{"formula": "Al(CH3)3Cl* + MoO2Cl* → Al(CH3)2Cl* + MoO2(CH3)Cl* on Mo(111)", "xc": "r2SCAN+rVV10//rev-vdW-DF2", "remark": "the same calculation in rev-vdW-DF2 missed its lab check; close to its periodic image, so may depend on the cell's size; the barrier may be far too high, as the path may not begin at the reactant's lowest pose; only an estimate, as no saddle converged; further bonds break past the saddle", "activation barrier from the separately adsorbed reactants [eV]": 1.00}
{"formula": "WCl6* + SiH3* → WCl5* + SiH3Cl* on W(110)", "xc": "RPBE//rev-vdW-DF2", "remark": "close to its periodic image, so may depend on the cell's size; only an estimate, as no saddle converged; further bonds break past the saddle", "activation barrier from the separately adsorbed reactants [eV]": 0.63}
{"formula": "the reaction Ti(NH2)Cl2* + H* → Ti(NH2)Cl* + HCl* on N/Ti-terminated TiN(100)", "xc": "r2SCAN+rVV10//rev-vdW-DF2", "remark": "the same calculation in rev-vdW-DF2 missed its lab check; only an estimate, as no saddle converged; a reactant or product has no intact minimum", "activation barrier from the separately adsorbed reactants [eV]": 2.28}
{"formula": "reaction NH* + O* → OH* + N* on Si-terminated C54-TiSi2(111)", "xc": "r2SCAN+rVV10//rev-vdW-DF2", "remark": "the same calculation in rev-vdW-DF2 missed its lab check", "activation barrier from the separately adsorbed reactants [eV]": 0.64}
{"formula": "the reaction Ru(C6H6)(chd)* + O* → Ru(chd)* + cyclo[CH(O)CHCHCHCHCH]* on Ru(0001)", "case": "chd: 1,3-cyclohexadiene", "xc": "RPBE//rev-vdW-DF2", "remark": "the path may rise further; only an estimate, as no saddle converged", "activation barrier from the separately adsorbed reactants [eV]": 1.23}
{"formula": "reaction CuCl* + Al* → AlCl* + Cu* on Cu(111)", "xc": "optB88-vdW//rev-vdW-DF2", "remark": "the same calculation in rev-vdW-DF2 missed its lab check; the saddle is only one stage's, and another may be higher; a lower minimum lies just before the saddle; DFT didn't follow the whole path; the top lies below the separated reactants or products", "activation barrier from the separately adsorbed reactants [eV]": -0.20}
{"formula": "reaction Rh(CH2CHCH2)3* + O* → Rh(CH2CHCH2)2* + CH2CHCH2O* on Rh(111) precovered with 5.7 CO per nm²", "case": "surface cell area 1.57 nm²", "xc": "RPBE//rev-vdW-DF2", "remark": "the barrier may be too low, as DFT didn't follow the whole path; DFT didn't follow the whole path", "activation barrier from the separately adsorbed reactants [eV]": 1.56, "reverse activation barrier from the separately adsorbed products [eV]": 1.89}
{"formula": "conversion of NH3* + I* to NH2* + HI* on the Si-terminated (011) slab of RhSi in the MnP structure (unit cell with b < a < c)", "xc": "rev-vdW-DF2", "remark": "this method missed its lab check", "activation barrier from the separately adsorbed reactants [eV]": 1.44}
{"formula": "H2* + I* → HI* + H* on an Al-terminated Al3Ta(110) slab", "xc": "rev-vdW-DF2", "remark": "this method missed its lab check", "activation barrier from the separately adsorbed reactants [eV]": 1.59}
{"formula": "the reaction C2H4* + O* → CH2CH* + OH* on Co(0001)", "xc": "r2SCAN+rVV10//rev-vdW-DF2", "remark": "the same calculation in rev-vdW-DF2 missed its lab check", "activation barrier from the separately adsorbed reactants [eV]": 1.06}
{"formula": "the reaction Al(CH3)2Cl* + CuCl* → Al(CH3)2Cl2* + Cu* on Al-terminated θ-CuAl2(001)", "xc": "optB88-vdW//rev-vdW-DF2", "remark": "the same calculation in rev-vdW-DF2 missed its lab check; further bonds break past the saddle", "activation barrier from the separately adsorbed reactants [eV]": 0.58}
{"formula": "adsorbed BF + adsorbed H → adsorbed HF + adsorbed B over Ir(111)", "xc": "RPBE//rev-vdW-DF2", "remark": "the saddle is only one stage's, and another may be higher; DFT didn't follow the whole path", "activation barrier from the separately adsorbed reactants [eV]": 2.25}